DFT results

compound & case & method & remark & a_iso(⁶⁷Zn) [MHz] & ⁶⁷Zn hyperfine coupling A_xx (smallest-magnitude principal value) [MHz] & intermediate-magnitude principal value of the ⁶⁷Zn hyperfine tensor [MHz] & largest-magnitude ⁶⁷Zn A-tensor principal component [MHz] \\
\hline
amorphous InZnO_x (In/Zn = 1/5) & Zn atom (neighbours O at 1.91, 1.92 and 1.95 Å; nearest metal Zn at 2.69 Å; 2.02 Å from the defect) at an O vacancy (charge +1; the missing O was bonded to 1 In and 4 Zn; nearest metals Zn at 2.0 Å, Zn at 2.0 Å, Zn at 2.0 Å, In at 2.5 Å and Zn at 2.7 Å) & DFT-r2SCAN & not checked against measurements; a learned potential made the glass; it may ionize in a larger cell; the isotropic part lacks core polarization; this form is never the stable one in HSE06 & 108 & 100 & 101 & 122 \\